First-principles data

[PBEsol+D3(BJ)-ATM] RbKLi₂Se₂ in P4mm, #99: static relative permittivity = 8
[r2SCAN+D3(BJ)-ATM] Sr₂AlAsO₆ in Fm3̄m, #225: static relative permittivity = 17
[PBEsol] CaHe₂TiF₆ in Fm3̄m, #225: static relative permittivity = 7
[PBEsol] SrO2 in Cmcm, -1% uniaxial strain along [100]: static relative permittivity = 7
[r2SCAN+D3(BJ)-ATM] CsRbTe in F4̄3m, #216: static relative permittivity = 6
[LDA] NaLiNb2S4 in P-3m1: static relative permittivity = 13
[PBEsol] MgNb₂O₆ (magnesium niobate) in Amm2, #38: static relative permittivity = 7; vs experiment: MgNb2O6 (Pbcn): static permittivity = 21.4 (ceramic, at microwave frequency)
[PBEsol] Sr₂AuO₂Br in R3̄m, #166, on the lattice of Ba2AuO2Br: static relative permittivity = 13
[PBEsol] Fr₃Cs₃H₂F₄ in C2/m, #12: static relative permittivity = 11
[PBEsol] SrHfV₂O₈ in C2/m, #12, -0.75% uniaxial strain along [001]: static relative permittivity = 13
[r2SCAN] Th₂N₂Se in P3̄m1, #164: static relative permittivity = 21
[PBEsol] HfSnGe₂O₈ in P2/m, #10: static relative permittivity = 17